First-principles data

BaAg3Si2 [C2/m] by r2SCAN meta-GGA -> mean Bader charge (Ba) 1.25 e, mean Bader charge (Ag) -0.22 e, mean Bader charge (Si) -0.29 e